Computed values

PBE run on B20 PtGa, (110) facet, film 10.4 angstroms in thickness finished: electron work function = 4.73 eV
PBE run on Pt3Al (Pm-3m), (111) facet, film 6.7 angstroms in thickness finished: electron work function = 5.12 eV
WC run on C54 TiSi2 (Fddd), (001) surface, 8.6 Å film finished: electron work function = 3.73 eV; vs experiment: TiSi2 (Fddd): work function 3.95 eV
PW91 run on chromium disilicide (CrSi2) (I4/mmm), (110) facet, film 13.1 angstroms in thickness (remark: doubtful) finished: electron work function = 4.16 eV; vs experiment: CrSi2 (P6222): work function 3.9 eV (approximate mid-value of reported values)
PBE+rVV10L run on CuBiOTe (P4/nmm), (100) surface, 4.0 Å film finished: electron work function = 3.66 eV
PBE run on delta′-niobium nitride (P63/mmc), (10-10) facet, film 10.3 angstroms in thickness finished: electron work function = 3.66 eV; vs experiment: NbN (phase not stated): work function 3.92 eV
PBEsol run on rock salt scandium monosulfide, (110) facet, film 3.6 angstroms in thickness finished: electron work function = 3.16 eV
PBE run on HfMoAs4 (Cm), (010) surface, 10.1 Å film finished: electron work function = 4.42 eV
PBE+D3(BJ) run on AlB3P2As2 (R3m), (11-20) facet, film 5.1 angstroms in thickness finished: electron work function = 5.24 eV
r²SCAN+SOC run on Li2AuGa (F-43m), (110) facet, film 10.9 angstroms in thickness finished: electron work function = 3.87 eV
optB88-vdW run on HfTiSi4 (Amm2), (010) facet, film 3.6 angstroms in thickness finished: electron work function = 4.48 eV
PBE+D3(BJ) run on TaNbS2Se2 (Cm), two-dimensional crystal, N = 2 layers finished: electron work function = 5.75 eV